Relaxed structures from a DFT study of a regular Si-O bond near the interface of HfO2/SiO2 on Si(110)

They can include metastable forms and reference structures, such as a clean host or a free molecule. Learned potentials proposed many of the starting structures, and made any amorphous part.

A reaction's end (H6Hf34O130Si122), relaxed in r2SCAN:
292
Lattice="10.8885 0 0 0 11.549 0 -0.6497 0.8591 35.8661" pbc="T T T"
Si 2.354 5.862 0.164
Si 7.976 6.014 0.233
Si 6.654 7.984 0.24
Si 2.505 9.878 0.242
Si 6.715 3.972 0.313
Si 1.141 7.923 0.309
Si 7.852 10.042 0.327
Si 2.538 2.148 0.437
Si 1.186 0.237 0.542
Si 6.448 0.382 0.514
Si 8.053 2.056 0.491
Si 1.053 3.951 0.515
Si 3.871 5.977 2.073
Si 5.304 4.086 2.244
Si 9.279 5.995 2.243
Si 5.248 7.923 2.167
Si 3.832 9.818 2.222
Si 3.877 2.199 2.35
Si 10.669 7.931 2.265
Si 9.272 9.865 2.257
Si 5.124 0.224 2.389
Si 10.709 0.184 2.43
Si 9.378 2.112 2.398
Si 10.636 4.069 2.421
Si 2.527 6.005 4.102
Si 6.552 7.912 4.148
Si 6.574 0.206 4.234
Si 7.921 2.138 4.238
Si 2.48 2.179 4.242
Si 6.598 4.092 4.203
Si 7.945 6.016 4.183
Si 1.124 7.911 4.197
Si 2.504 9.814 4.196
Si 7.928 9.828 4.196
Si 1.182 0.206 4.289
Si 1.14 4.109 4.287
Si 5.209 0.223 6.142
Si 10.648 0.217 6.142
Si 3.864 2.161 6.137
Si 5.218 4.088 6.111
Si 3.843 6.004 6.086
Si 9.285 6.014 6.121
Si 5.21 7.917 6.085
Si 10.666 7.92 6.134
Si 3.863 9.838 6.134
Si 9.284 9.836 6.132
Si 9.294 2.153 6.163
Si 10.649 4.093 6.198
Si 1.144 0.221 8.016
Si 6.562 4.081 8.042
Si 7.911 6.017 8.029
Si 1.145 7.937 8.049
Si 6.528 7.922 8.024
Si 6.552 0.229 8.069
Si 2.491 2.158 8.05
Si 7.925 2.156 8.094
Si 1.129 4.081 8.121
Si 2.494 6 8.054
Si 7.9 9.837 8.058
Si 2.504 9.852 8.079
Si 9.333 6.04 9.898
Si 5.155 7.929 9.946
Si 10.623 11.755 9.863
Si 3.804 2.162 10
Si 9.324 2.153 10.009
Si 5.196 4.07 9.962
Si 10.641 4.109 10.05
Si 3.821 5.975 10.022
Si 10.679 7.957 9.964
Si 9.269 9.848 9.976
Si 5.177 11.774 9.983
Si 3.807 9.861 10.071
Si 6.728 4.088 11.75
Si 2.275 2.194 11.826
Si 7.98 6.043 11.773
Si 6.6 7.932 11.777
Si 1.031 11.744 11.765
Si 7.947 2.122 11.925
Si 1.171 7.9 11.877
Si 6.563 11.796 11.868
Si 2.477 5.978 12.001
Si 7.958 9.86 11.952
Si 0.946 4.107 12.099
Si 2.454 9.875 12.067
Si 5.289 4.168 13.506
Si 3.76 2.415 13.555
Si 10.507 11.793 13.617
Si 5.078 0.504 13.653
Si 5.325 8.07 13.714
Si 9.159 6.017 13.78
Si 4.002 6.077 13.831
Si -0.156 7.754 13.769
Si 9.449 9.693 13.851
Si 4.049 9.989 13.894
Si 9.016 1.975 14.04
Si 10.331 4.017 14.09
O 0.877 0.727 14.688
H 1.104 1.668 14.652
H 5.809 0.817 14.886
H 8.187 6.22 14.891
O 6.385 8.358 14.937
O 3.156 2.906 15.056
O 5.556 3.965 15.169
O 0.736 7.61 15.171
O 3.474 5.551 15.335
O 8.776 9.37 15.322
O 8.161 1.538 15.402
O 3.945 9.84 15.545
H 2.892 0.582 15.582
O 0.206 4.165 15.572
O 1.01 10.121 15.747
Si 4.041 4.078 15.841
Si 7.279 9.25 15.944
O 6.844 10.809 16.099
Si 1.711 11.557 16.242
Si 1.062 8.624 16.386
Si 7.605 0.602 16.635
O 0.694 0.952 17.081
Si -0.102 4.43 17.133
O 2.522 8.358 17.063
Si 3.481 9.69 17.08
O 9.433 5.311 17.332
O 7.213 8.486 17.342
O 4.021 3.884 17.421
O 2.578 10.937 17.537
O 6.523 1.406 17.555
O -0.04 8.506 17.563
O 8.806 11.68 17.624
O 10.517 3.065 17.945
O 1.096 5.227 17.875
O 4.668 9.643 18.185
Si 0.579 1.843 18.384
O 7.115 5.908 18.629
Si 8.709 5.773 18.683
O 1.999 2.304 19.038
O 9.091 7.362 19.031
Si 6.555 1.796 19.134
Si -0.333 8.124 19.089
Hf 6.898 7.938 19.178
O 7.366 3.157 19.34
Hf 3.688 3.71 19.366
Si 1.312 5.593 19.466
Hf 9.168 11.156 19.489
O -0.054 1.003 19.66
O 2.889 5.556 19.742
O 0.717 7.089 19.727
O 5.056 2.053 19.782
O 4.841 7.788 19.781
Si 4.301 9.358 19.76
O 7.768 9.623 19.871
O 7.302 0.603 19.99
O 10.414 9.471 19.982
O 9.04 5.024 20.08
O 2.805 9.7 20.186
O 0.609 4.488 20.406
O 5.079 4.771 20.538
Hf 7.066 4.541 20.729
O 5.306 10.032 20.825
O 6.814 6.7 21.028
Hf 1.689 1.424 21.072
O 3.046 2.949 21.162
Hf 4.612 6.606 21.514
O 9.1 11.286 21.532
Hf 6.991 10.741 21.631
O 3.257 11.998 21.781
Hf 10.176 4.681 21.903
Hf 4.657 2.095 21.987
O 0.797 11.164 21.996
O 6.462 3.046 22.063
O 9.656 7.389 22.063
O 3.196 7.933 22.101
Hf 10.08 9.402 22.205
Hf 2.562 9.968 22.177
O 8.154 4.997 22.544
O 9.531 2.865 22.65
O 7.902 9.172 22.581
O 5.727 11.998 22.625
O 1.09 2.125 22.827
O 3.463 5.535 22.844
Hf 7.845 7.101 22.811
O 0.609 5.513 23.004
O 1.016 8.745 22.953
O 5.719 7.37 23.144
Hf 10.206 0.859 23.212
Hf 1.859 6.95 23.488
O 3.819 2.856 23.745
Hf 7.67 2.909 23.736
O 3.858 10.015 23.787
O 8.308 0.971 23.883
O 9.855 10.465 23.874
O 6.046 4.672 24.446
Hf 4.079 4.781 24.566
Hf 4.95 8.479 24.634
O 6.373 10.118 24.598
Hf 5.048 11.671 24.581
Hf 1.962 2.266 24.75
O 6.124 1.871 24.785
O 8.418 6.732 24.763
O 3.404 7.12 24.873
O 0.24 1.119 25.009
O 3.195 0.743 25.267
O 2.129 4.248 25.291
O 0.743 6.79 25.38
Hf 8.357 10.523 25.395
O 8.033 3.511 25.644
Hf 7.22 5.44 26.009
O 5.932 7.067 26.015
O 9.827 9.233 26.021
Hf 9.863 7.346 26.139
O 8.912 12.018 26.49
O 4.589 9.231 26.603
O 5.359 11.793 26.641
Hf 6.516 2.335 26.728
O 3.942 5.396 26.661
Hf 1.801 5.655 26.821
O 1.646 2.019 26.889
O 7.438 9.768 27.038
Hf -0.057 12.046 27.048
O 4.451 2.551 27.16
O 8.636 6.134 27.339
Hf 3.315 0.772 27.41
O 6.285 4.268 27.386
O 1.787 10.822 27.383
Hf 4.514 7.327 27.461
O 0.19 4.646 27.578
O 2.5 7.536 27.624
Hf 5.822 10.185 27.926
O -0.069 7.392 28.003
Hf 1.164 9.029 28.267
Hf 4.454 4.155 28.409
O -0.386 1.73 28.489
O 6.82 1.691 28.544
O 2.511 4.527 28.484
O -0.47 10.434 28.473
Hf 1.081 3.021 28.702
O 5.412 8.487 28.947
Hf 9.812 5.652 28.984
O 4.948 6.038 29.026
O 4.354 11.415 29.014
O 2.674 1.8 29.261
O 8.024 11.288 29.585
O 8.284 4.609 29.731
Si 9.484 10.608 29.794
Si 7.321 1.157 29.967
O 0.224 4.307 30.141
O 1.746 8.97 30.09
O 4.713 3.263 30.301
O 9.121 9.136 30.252
Hf 4.131 1.11 30.593
O 8.37 2.172 30.633
O 9.781 6.735 30.646
Hf 5.373 7.188 30.639
O 6.059 0.89 30.936
O -0.528 11.432 30.87
Si 8.187 3.725 31.073
O 7.239 7.456 31.075
Si 8.79 7.877 31.183
O 4.001 8.371 31.371
Si 2.407 8.463 31.497
O 0.418 2.27 31.645
Si 0.062 3.86 31.71
Si 5.199 4.018 31.703
O 4.825 5.562 31.704
O 6.798 3.876 31.879
O 1.797 7.012 31.89
Si -0.256 0.855 32.115
O 9.402 4.064 32.117
O 3.272 11.753 32.114
O 1.1 4.634 32.677
O 9.028 8.371 32.708
O 2.013 9.469 32.69
O 4.411 3.072 32.79
O 9.247 1.087 32.914
Si 2.262 11.002 33.132
O 0.821 11.725 33.095
Si 1.273 6.183 33.164
O -0.197 6.625 33.648
Si 9.568 7.697 34.051
Si 4.31 3.052 34.419
Si 8.921 1.152 34.485
O 2.25 6.412 34.464
O 2.725 10.954 34.7
O 8.382 6.921 34.834
O 8.092 2.492 34.895
O 2.763 3.07 34.892
O 5.067 4.409 34.917
H 5.096 8.825 34.919
O 8.142 11.332 34.895
O 4.983 1.687 34.991
O 10.232 8.848 34.978
O -0.547 1.276 35.207
H -0.547 4.639 35.246

A reaction's end (H6Hf34O130Si122), relaxed in HSE06:
292
Lattice="10.8885 0 0 0 11.549 0 -0.6497 0.8591 35.8661" pbc="T T T"
Si 2.406 5.852 0.181
Si 8.028 5.994 0.292
Si 1.183 7.905 0.329
Si 6.723 7.97 0.266
Si 2.553 9.857 0.251
Si 7.912 10.034 0.34
Si 6.772 3.957 0.361
Si 6.509 0.377 0.523
Si 8.116 2.044 0.524
Si 2.596 2.132 0.474
Si 1.12 3.937 0.544
Si 1.243 0.22 0.565
Si 3.936 5.959 2.083
Si 5.315 7.902 2.183
Si 3.899 9.794 2.218
Si 5.36 4.063 2.277
Si 9.349 5.975 2.278
Si 10.731 7.912 2.291
Si 9.34 9.85 2.268
Si 5.189 0.201 2.397
Si 9.451 2.094 2.422
Si 3.942 2.174 2.38
Si 10.706 4.052 2.448
Si 10.778 0.165 2.455
Si 2.604 5.982 4.111
Si 6.653 0.18 4.231
Si 6.671 4.067 4.224
Si 8.018 5.99 4.205
Si 1.202 7.886 4.211
Si 6.629 7.887 4.156
Si 2.58 9.788 4.188
Si 8.004 9.802 4.205
Si 1.26 0.179 4.306
Si 7.995 2.115 4.254
Si 2.553 2.152 4.267
Si 1.221 4.085 4.304
Si 5.294 0.194 6.132
Si 3.949 2.131 6.15
Si 5.3 4.057 6.13
Si 3.929 5.974 6.088
Si 9.373 5.982 6.128
Si 5.295 7.885 6.089
Si 10.751 7.888 6.148
Si 3.951 9.807 6.107
Si 9.371 9.804 6.135
Si 10.729 0.188 6.156
Si 9.38 2.127 6.169
Si 10.735 4.064 6.211
Si 6.654 0.201 8.041
Si 8.007 5.978 8.031
Si 6.629 7.881 8.018
Si 2.593 9.817 8.031
Si 1.236 11.736 8.022
Si 2.581 2.124 8.061
Si 8.021 2.126 8.098
Si 1.225 4.046 8.128
Si 6.653 4.046 8.054
Si 2.59 5.961 8.053
Si 1.241 7.897 8.058
Si 7.992 9.803 8.055
Si 9.439 5.993 9.887
Si 5.257 7.879 9.929
Si -0.163 11.718 9.874
Si 5.28 11.753 9.937
Si 3.896 2.128 10.008
Si 9.433 2.117 10.003
Si 5.303 4.021 9.983
Si 3.92 5.929 10.018
Si -0.11 7.915 9.979
Si 3.932 9.825 9.975
Si 9.373 9.808 9.965
Si -0.14 4.068 10.059
Si 8.08 5.979 11.749
Si 2.379 2.158 11.847
Si 6.848 4.012 11.77
Si 6.712 7.87 11.753
Si 1.152 11.709 11.765
Si 6.694 11.77 11.793
Si 1.266 7.873 11.901
Si 2.598 9.837 11.929
Si 8.04 9.815 11.914
Si 8.115 2.06 11.95
Si 2.551 5.933 11.978
Si 1.038 4.06 12.121
Si 5.39 4.108 13.515
Si 5.218 0.474 13.558
Si 3.857 2.352 13.583
Si 5.417 7.992 13.667
Si 4.207 9.953 13.709
Si -0.165 11.716 13.683
Si 4.084 6.005 13.782
Si 9.243 5.955 13.756
Si -0.128 7.737 13.786
Si 9.478 9.675 13.826
Si 9.197 1.896 14.095
Si 10.435 3.978 14.134
H 1.614 9.886 14.297
H 1.868 9.192 14.357
O 1.145 0.358 14.714
H 5.989 0.746 14.772
H 8.255 6.169 14.849
O 6.387 8.291 14.956
O 3.316 2.781 15.113
O 5.649 3.965 15.183
O 3.523 5.476 15.272
O 0.635 7.648 15.273
O 8.743 9.339 15.268
O 8.258 1.469 15.409
O 4.029 9.802 15.358
O 0.22 4.227 15.647
Si 4.125 4.036 15.83
Si 7.268 9.228 15.927
O 6.841 10.79 16.093
Si 1.184 11.499 16.266
O 0.376 10.104 16.383
Si 7.613 0.575 16.627
Si 0.887 8.576 16.566
Si 3.454 9.905 16.837
O 2.649 11.309 16.895
O 2.441 8.642 17.009
O 0.451 1.08 17.086
Si -0.161 4.499 17.183
O 9.375 5.385 17.346
O 4.054 3.925 17.418
O 7.176 8.511 17.356
O 6.535 1.413 17.526
O 8.768 11.63 17.653
O 0.031 8.025 17.785
O 10.394 3.157 18.012
O 1.015 5.246 18.009
O 4.479 9.908 18.088
Si 0.449 1.933 18.425
O 7.042 5.901 18.643
Si 8.631 5.767 18.705
O 1.916 2.316 19.006
Si 6.514 1.806 19.107
O 8.975 7.341 19.158
Hf 6.841 7.948 19.182
O 7.298 3.174 19.34
Hf 3.648 3.717 19.334
Si 10.48 7.988 19.306
Hf 9.113 11.136 19.511
Si 1.213 5.505 19.617
Si 4.204 9.49 19.647
O -0.138 1.046 19.682
O 5.006 2.061 19.745
O 4.759 7.916 19.668
O 2.799 5.551 19.828
O 7.711 9.628 19.894
O 7.262 0.622 19.974
O 10.369 9.434 20.022
O 8.984 4.998 20.084
O 0.541 6.928 20.061
O 2.715 9.801 20.134
O 0.55 4.316 20.484
O 5.006 4.8 20.487
Hf 6.98 4.563 20.717
O 5.224 10.142 20.713
O 6.686 6.735 21.014
Hf 1.594 1.486 21.081
O 2.997 2.957 21.123
Hf 4.477 6.655 21.423
O 9.015 11.293 21.548
Hf 6.898 10.767 21.603
O 3.155 12.041 21.798
Hf 10.078 4.662 21.928
Hf 4.579 2.107 21.978
O 3.077 7.977 22.027
O 0.707 11.218 22.004
O 6.373 3.075 22.06
O 9.525 7.468 22.117
Hf 2.468 10.01 22.145
Hf 9.974 9.448 22.26
O 8.058 5.039 22.513
O 7.771 9.223 22.616
O 5.643 12.01 22.63
O 9.427 2.893 22.713
O 0.999 2.179 22.833
O 3.388 5.585 22.791
Hf 7.716 7.13 22.818
O 0.505 5.558 22.98
O 0.936 8.794 22.953
O 5.589 7.404 23.106
Hf 10.123 0.895 23.25
Hf 1.767 6.985 23.449
O 3.744 2.9 23.718
Hf 7.554 2.912 23.756
O 3.767 10.025 23.762
O 8.214 0.989 23.892
O 9.785 10.516 23.916
O 5.965 4.687 24.456
Hf 4 4.848 24.53
Hf 4.86 8.496 24.625
O 6.259 10.13 24.643
Hf 4.947 11.683 24.58
Hf 1.899 2.308 24.741
O 6.034 1.874 24.81
O 8.319 6.703 24.754
O 3.319 7.113 24.832
O 0.184 1.172 25.018
O 3.113 0.785 25.26
O 2.08 4.287 25.269
O 0.679 6.805 25.359
Hf 8.254 10.542 25.417
O 7.931 3.52 25.654
Hf 7.131 5.446 26.021
O 5.851 7.09 26.002
O 9.644 9.182 25.984
Hf 9.784 7.315 26.116
O 8.891 12.023 26.477
O 4.486 9.229 26.598
O 5.226 11.809 26.64
O 3.886 5.417 26.656
Hf 6.428 2.347 26.752
Hf 1.745 5.685 26.806
O 1.593 2.063 26.891
O 7.344 9.88 27.096
Hf -0.107 12.083 27.054
O 4.397 2.569 27.213
O 8.571 6.134 27.332
Hf 3.237 0.81 27.416
O 6.22 4.274 27.419
O 1.725 10.843 27.378
Hf 4.447 7.34 27.466
O 0.137 4.686 27.576
O 2.434 7.547 27.608
Hf 5.689 10.214 27.92
O -0.137 7.425 27.98
Hf 1.111 9.045 28.273
Hf 4.388 4.193 28.433
O 6.825 1.62 28.514
O -0.431 1.771 28.486
O 2.45 4.567 28.477
O -0.502 10.461 28.485
Hf 1.03 3.059 28.706
O 5.328 8.508 28.941
Hf 9.762 5.685 28.986
O 4.895 6.07 29.037
O 4.273 11.445 29.02
O 2.626 1.847 29.271
O 8.25 4.636 29.74
O 8.057 11.305 29.694
Si 9.523 10.657 29.852
Si 7.311 1.162 29.971
O 0.185 4.353 30.139
O 1.743 8.962 30.075
O 4.679 3.304 30.327
O 9.241 9.194 30.373
Hf 4.1 1.15 30.594
O 8.327 2.207 30.637
O 9.723 6.758 30.648
Hf 5.355 7.234 30.641
O 6.024 0.914 30.905
O -0.446 11.501 30.872
O 7.217 7.585 31.034
Si 8.168 3.754 31.081
Si 8.78 7.919 31.219
O 3.988 8.403 31.387
Si 2.395 8.494 31.496
O 0.428 2.328 31.646
Si 0.048 3.909 31.709
Si 5.191 4.057 31.723
O 4.835 5.604 31.711
O 6.787 3.914 31.891
O 1.796 7.049 31.913
Si -0.211 0.908 32.133
O 9.388 4.091 32.116
O 3.299 11.782 32.129
O 1.103 4.668 32.664
O 1.989 9.523 32.658
O 4.429 3.117 32.826
O 8.983 8.325 32.771
O 9.293 1.112 32.936
Si 2.285 11.032 33.139
O 0.873 11.802 33.116
Si 1.294 6.203 33.181
O -0.172 6.628 33.677
Si 9.583 7.676 34.097
Si 8.972 1.149 34.51
Si 4.367 3.065 34.454
O 2.279 6.414 34.472
O 2.752 10.931 34.699
O 8.158 2.49 34.931
O 2.827 3.069 34.939
O 8.431 6.877 34.896
H 5.174 8.799 34.939
O 8.185 11.331 34.901
O 5.051 1.697 35.003
O 5.129 4.411 34.96
O -0.629 8.828 35.012
O -0.502 1.246 35.243
H -0.475 4.622 35.274

A reaction's end (H6Hf34O130Si122), relaxed in HSE06:
292
Lattice="10.8885 0 0 0 11.549 0 -0.6497 0.8591 35.8661" pbc="T T T"
Si 2.355 5.866 0.194
Si 7.979 6.014 0.28
Si 1.138 7.923 0.335
Si 6.662 7.984 0.268
Si 2.512 9.872 0.258
Si 7.853 10.047 0.343
Si 6.724 3.973 0.355
Si 6.454 0.391 0.532
Si 2.545 2.15 0.462
Si 8.065 2.055 0.516
Si 1.062 3.952 0.546
Si 1.197 0.234 0.565
Si 3.875 5.976 2.095
Si 5.252 7.921 2.188
Si 3.837 9.814 2.239
Si 5.303 4.083 2.271
Si 9.287 5.996 2.276
Si 10.669 7.935 2.288
Si 9.276 9.87 2.271
Si 5.127 0.222 2.405
Si 9.388 2.11 2.422
Si 3.879 2.196 2.376
Si 10.641 4.07 2.447
Si 10.719 0.183 2.451
Si 2.529 6.004 4.117
Si 6.578 0.203 4.246
Si 6.601 4.089 4.222
Si 7.946 6.014 4.204
Si 1.128 7.911 4.212
Si 6.556 7.91 4.164
Si 2.509 9.812 4.209
Si 7.93 9.827 4.206
Si 1.188 0.203 4.308
Si 7.923 2.136 4.253
Si 2.48 2.176 4.261
Si 1.145 4.107 4.307
Si 5.21 0.22 6.147
Si 3.867 2.158 6.149
Si 5.218 4.084 6.121
Si 3.846 6 6.096
Si 9.287 6.011 6.133
Si 5.211 7.913 6.095
Si 10.666 7.917 6.142
Si 3.867 9.834 6.142
Si 9.286 9.832 6.139
Si 10.647 0.213 6.152
Si 9.295 2.15 6.173
Si 10.648 4.089 6.211
Si 1.146 0.217 8.019
Si 6.561 4.075 8.047
Si 7.91 6.012 8.034
Si 6.529 7.917 8.03
Si 6.553 0.224 8.068
Si 2.49 2.153 8.055
Si 7.924 2.151 8.099
Si 1.13 4.076 8.127
Si 2.492 5.995 8.057
Si 1.147 7.931 8.051
Si 2.502 9.847 8.078
Si 7.899 9.832 8.058
Si 9.336 6.033 9.893
Si 5.15 7.922 9.944
Si 10.624 11.749 9.861
Si 9.325 2.146 10.008
Si 3.801 2.155 10.002
Si 5.19 4.064 9.959
Si 10.64 4.101 10.05
Si 3.817 5.969 10.021
Si 10.679 7.951 9.961
Si 9.272 9.842 9.969
Si 5.17 11.767 9.971
Si 3.804 9.854 10.065
Si 6.728 4.082 11.733
Si 2.275 2.188 11.827
Si 7.975 6.038 11.757
Si 6.598 7.926 11.769
Si 1.031 11.739 11.761
Si 6.556 11.785 11.847
Si 7.935 2.112 11.91
Si 1.169 7.891 11.871
Si 7.95 9.853 11.931
Si 2.473 5.969 11.996
Si 0.944 4.099 12.095
Si 2.448 9.866 12.052
Si 5.293 4.16 13.491
Si 5.076 0.486 13.63
Si 3.77 2.406 13.552
Si 10.491 11.782 13.598
Si 5.322 8.063 13.703
Si 9.151 6.007 13.76
Si 4.007 6.064 13.816
Si -0.171 7.749 13.754
Si 9.43 9.684 13.828
Si 4.039 9.976 13.868
Si 9.002 1.964 14.02
Si 10.315 4.006 14.07
H 1.062 1.658 14.644
O 0.836 0.721 14.686
H 5.824 0.772 14.857
H 8.181 6.205 14.872
O 6.362 8.363 14.938
O 3.182 2.895 15.053
O 5.569 3.966 15.148
O 0.705 7.613 15.161
O 3.489 5.54 15.318
O 8.749 9.367 15.291
O 8.161 1.528 15.388
H 2.873 0.558 15.527
O 3.917 9.821 15.514
O 0.167 4.151 15.559
O 0.989 10.118 15.736
Si 4.061 4.073 15.829
Si 7.265 9.252 15.936
O 6.843 10.812 16.104
Si 1.703 11.547 16.218
Si 1.04 8.624 16.372
Si 7.612 0.602 16.63
O 2.499 8.353 17.04
Si 3.463 9.677 17.05
O 0.711 0.952 17.072
Si -0.136 4.413 17.12
O 9.394 5.278 17.328
O 7.205 8.49 17.334
O 4.04 3.881 17.407
O 6.539 1.415 17.55
O 2.58 10.933 17.504
O -0.052 8.51 17.556
O 8.812 11.68 17.614
O 10.512 3.047 17.933
O 1.052 5.223 17.855
O 4.642 9.62 18.159
Si 0.586 1.838 18.373
O 7.103 5.914 18.635
Si 8.694 5.764 18.679
O 1.998 2.306 19.03
O 9.086 7.353 19.012
Si 6.566 1.802 19.128
Si -0.34 8.118 19.078
Hf 6.9 7.943 19.171
O 7.361 3.168 19.34
Hf 3.692 3.708 19.349
Si 1.288 5.579 19.442
Hf 9.176 11.154 19.476
O -0.041 0.996 19.645
O 2.865 5.533 19.695
O 0.707 7.078 19.707
Si 4.299 9.367 19.742
O 5.069 2.053 19.778
O 4.843 7.8 19.785
O 7.778 9.626 19.86
O 7.32 0.612 19.978
O 10.41 9.46 19.974
O 9.025 5.028 20.08
O 2.814 9.709 20.192
O 0.588 4.49 20.396
O 5.066 4.785 20.536
Hf 7.052 4.549 20.727
O 5.322 10.055 20.775
O 6.807 6.709 21.03
Hf 1.689 1.419 21.063
O 3.052 2.935 21.142
Hf 4.615 6.622 21.518
O 9.103 11.283 21.52
Hf 6.996 10.748 21.609
O 3.251 12 21.793
Hf 10.167 4.684 21.9
Hf 4.657 2.092 21.978
O 0.794 11.165 21.99
O 6.455 3.055 22.068
O 9.647 7.405 22.081
O 3.201 7.944 22.111
Hf 10.075 9.411 22.206
Hf 2.557 9.971 22.179
O 8.146 5.008 22.531
O 7.89 9.182 22.575
O 5.726 11.994 22.623
O 9.526 2.88 22.672
O 1.084 2.121 22.814
O 3.459 5.546 22.834
Hf 7.84 7.105 22.812
O 1.016 8.748 22.948
O 0.602 5.523 22.99
O 5.718 7.366 23.149
Hf 10.201 0.864 23.219
Hf 1.853 6.95 23.482
O 3.817 2.864 23.733
Hf 7.659 2.903 23.743
O 3.852 10.012 23.792
O 8.302 0.976 23.869
O 9.851 10.474 23.875
O 6.037 4.668 24.462
Hf 4.072 4.795 24.558
Hf 4.943 8.476 24.639
O 6.356 10.112 24.615
Hf 5.035 11.667 24.577
Hf 1.962 2.273 24.735
O 6.124 1.857 24.803
O 8.407 6.704 24.765
O 3.403 7.098 24.87
O 0.249 1.132 25.004
O 3.188 0.759 25.261
O 2.14 4.251 25.285
O 0.746 6.779 25.379
Hf 8.347 10.513 25.404
O 8.014 3.505 25.652
Hf 7.208 5.431 26.018
O 5.926 7.067 26.021
O 9.769 9.191 26.002
Hf 9.858 7.314 26.135
O 8.946 12.002 26.469
O 4.569 9.215 26.597
O 5.31 11.785 26.638
Hf 6.504 2.33 26.742
O 3.946 5.389 26.669
Hf 1.809 5.653 26.819
O 1.649 2.029 26.888
Hf -0.045 12.057 27.047
O 7.417 9.825 27.068
O 4.461 2.545 27.205
O 8.638 6.12 27.339
Hf 3.302 0.782 27.41
O 6.287 4.256 27.41
O 1.781 10.819 27.379
Hf 4.503 7.323 27.463
O 0.195 4.664 27.589
O 2.489 7.526 27.623
Hf 5.777 10.193 27.919
O -0.083 7.406 28.004
Hf 1.161 9.029 28.28
Hf 4.456 4.168 28.427
O 6.864 1.61 28.518
O -0.38 1.748 28.478
O 2.512 4.529 28.484
O -0.45 10.452 28.494
Hf 1.081 3.032 28.704
O 5.374 8.496 28.944
Hf 9.809 5.66 28.995
O 4.949 6.05 29.033
O 4.333 11.418 29.014
O 2.668 1.806 29.269
O 8.286 4.612 29.739
O 8.076 11.276 29.675
Si 9.549 10.636 29.845
Si 7.34 1.14 29.973
O 0.225 4.314 30.15
O 1.772 8.956 30.09
O 4.709 3.272 30.326
O 9.264 9.165 30.345
Hf 4.13 1.115 30.593
O 8.359 2.182 30.638
Hf 5.382 7.215 30.639
O 9.757 6.733 30.658
O 6.056 0.889 30.912
O -0.451 11.484 30.886
O 7.246 7.554 31.026
Si 8.19 3.731 31.078
Si 8.805 7.9 31.206
O 4.007 8.373 31.397
Si 2.417 8.48 31.511
O 0.437 2.305 31.688
Si 0.065 3.887 31.722
Si 5.209 4.033 31.72
O 4.86 5.581 31.704
O 6.805 3.883 31.887
O 1.793 7.046 31.932
O 9.402 4.075 32.119
O 3.297 11.78 32.14
Si -0.221 0.887 32.152
O 1.099 4.667 32.685
O 2.021 9.51 32.677
O 4.424 3.112 32.825
O 8.99 8.332 32.755
O 9.273 1.092 32.941
O 0.857 11.768 33.134
Si 1.274 6.205 33.196
Si 2.287 11.026 33.151
O -0.194 6.629 33.69
Si 9.56 7.685 34.093
Si 4.323 3.076 34.45
Si 8.927 1.149 34.508
O 2.249 6.424 34.495
O 2.736 10.938 34.721
O 8.11 2.491 34.926
O 2.78 3.087 34.928
O 8.388 6.906 34.888
H 5.112 8.816 34.943
O 8.13 11.338 34.905
O 4.995 1.709 35.014
O 5.079 4.426 34.958
O 10.227 8.841 35.008
O -0.551 1.25 35.246
H -0.535 4.641 35.277
